Sc2NbMo3 (R-3m) | HSE06 hybrid DFT | calculated energy gap 0.00 eV
MoCuCo (P21/m) | r2SCAN meta-GGA | near-Fermi-level density of states (DOS, window half-width ≈ 0.2 eV) 0.449 states/eV per atom
RuNbN (No. 129) | HSE06 hybrid DFT | ΔEf -0.70 eV/atom
C5H12S4 (I-4) | rVV10 | calculated smallest valence-to-conduction band gap at the same k-point 4.019 eV